aqueous Ga(OH)₂(H₂O)-PH₂ + OH⁻ reaction (Ga–P cleavage, GaP cluster model), with 6 extra water molecules treated explicitly, 1 mol L⁻¹ etchant, via hydrolysis | B3LYP-D4/C-PCM (remark: this method missed its lab check; the metal has fewer neighbors than in many solids, so may react far more easily than its film; the metal may hold too few waters; ωB97M-V's barriers on metals are below measured ones) | ΔG at 25 °C from the lower to the upper of the two points defining the ωB97M-V barrier 94.0 kJ mol⁻¹